Computed values

Compound & Symmetry & System & lab value & Method & Remark & Surface formation energy [J/m^2] \\
\hline
HfNbO4 & I-4m2 & (100) surface, 4.0 Å film & - & PET-OMAD-S (machine-learned potential) & - & 0.84 \\
Au & Fm-3m & (110) surface, 7.2 Å film & Au (Fm-3m): mean surface energy 1.41 J/m² (at melting point, in vacuum, zero creep) & DFT-PBE & doubtful: it includes the strain energy of another functional's geometry & 0.85 \\
hexagonal BaAu2 (11-20) surface & P6/mmm & 9.6 Å thin film & - & DFT (LDA) & doubtful: it includes the strain energy of another functional's geometry & 0.84 \\
tetragonal Na2Zn (101) surface & I4/mcm & 4.5 Å thin film & - & MACE-MPA-0 (machine-learned potential) & - & 0.26 \\